Calculated properties

Calculations on Ba2HfPdO6 (Fm-3m) with BEEF-vdW yield a mean atomic volume of 14 Å³/atom.